Computed values

amorphous InGaZnO4 of low density (4.75 g/cm³), O atom (bonded to 2 Ga and 1 Zn at 1.83 to 2.04 Å), defect-free, quenched sample 4; LAK on r2SCAN geometries (remark: such values missed their lab check; a learned potential made the glass); quadrupole coupling C_Q of ¹⁷O: -4.40 MHz